Calculated properties

crystal	space group	functional	remark	bulk elastic modulus [GPa]
monoclinic PdPtNi3GeSi3	Pm, monoclinic	PET-OMat-S (machine-learned potential)	-	159
cubic Ca6HfSe2S6	Fm-3m, cubic	r²SCAN	-	53
monoclinic ordered AgTe1.5S0.5	Cc, monoclinic	PBEsol	doubtful	54
monoclinic AuAlS2	P2/c, monoclinic	PBEsol	-	85
Zr2Ta3C5	R-3m	PBEsol	-	300
tetragonal MgHf12In3	P4/mmm, tetragonal	PET-OMAD-S (machine-learned potential)	-	92
orthorhombic Ir2CuPd	F222, orthorhombic	PBEsol	-	286
rhombohedral Ba8Ir4Al3Ga	R3m, rhombohedral	PBEsol	-	18
orthorhombic Pt4NiAl4Co	Amm2, orthorhombic	r²SCAN	-	198
monoclinic CoCu4NiAl6	P2/m, monoclinic	MACE-MPA-0 (machine-learned potential)	-	147
trigonal LiBaAlF6	P312, trigonal	PBEsol	-	58
orthorhombic LaBiO2IBr	Imm2, orthorhombic	SevenNet-l3i5+D3(BJ) (machine-learned potential)	-	32